Task: estimate the r2SCAN result for manganese(II) nitride (space group R3̄c).
Answer: bulk modulus 107 GPa

Q: What does r2SCAN give for PbTaSe₂ (space group P6̄m2)?
A: The bulk modulus is 66 GPa.

Task: estimate the r2SCAN result for Zr₂RuPt₃Si₄ (space group P4̄m2).
Answer: bulk modulus 197 GPa

Task: estimate the r2SCAN result for LaZn₃Ge (space group Cmcm).
Answer: bulk modulus 82 GPa

Q: What does r2SCAN give for Nb₆W₅Al (space group Immm)?
A: The bulk modulus is 225 GPa.

Task: estimate the r2SCAN result for CaLaPd₈B₂ (space group P6/mmm).
Answer: bulk modulus 141 GPa

Q: What does r2SCAN give for Ti8VGe2 (space group C2/m)?
A: The bulk modulus is 113 GPa.

Q: What does r2SCAN give for Mn₄GaSe₈ (space group F4̄3m)?
A: The bulk modulus is 51 GPa.

Q: What does r2SCAN give for HoMnGe (space group Pnma)?
A: The bulk modulus is 84 GPa.

Task: estimate the r2SCAN result for Ti₅AuIn₄ (space group P4/mmm).
Answer: bulk modulus 106 GPa

Q: What does r2SCAN give for WMnFe (space group R3̄m)?
A: The bulk modulus is 202 GPa.

Q: What does r2SCAN give for strontium gallium tantalate (space group Fm3̄m)?
A: The bulk modulus is 183 GPa.